{"formula": "Mg2Mo3O8", "sg": "R3m", "xc": "DFT (r2SCAN)", "K_0 [GPa]": 159}
{"formula": "ordered Hf0.75Zr0.25TaNb2", "sg": "Pm-3m", "xc": "DFT-PBEsol", "K_0 [GPa]": 155}
{"formula": "Zr2Zn", "sg": "I4/mmm", "xc": "DFT-PBEsol", "K_0 [GPa]": 106}
{"formula": "spinel CoRh2S4", "xc": "r2SCAN+rVV10", "K_0 [GPa]": 108}